Computed values

CaLa2HfAs4 (No. 10)
functional: r2SCAN+rVV10
g(E_F): 0.12 per eV per atom

Ta3Ir4Zn (No. 123)
functional: r2SCAN
g(E_F): 0.73 per eV per atom

CaRh4As12 (Im-3)
functional: r2SCAN
g(E_F): 0.42 per eV per atom

Ti6Co2Ni (No. 69)
functional: r2SCAN
g(E_F): 0.71 per eV per atom

vanadium arsenide (No. 63)
functional: r2SCAN
g(E_F): 0.29 per eV per atom

SrMgSn2 (No. 62)
functional: r2SCAN
g(E_F): 0.19 per eV per atom

Th3In5 (No. 63)
functional: r2SCAN
g(E_F): 0.48 per eV per atom

Rh2SnP (No. 59)
functional: r2SCAN
g(E_F): 0.43 per eV per atom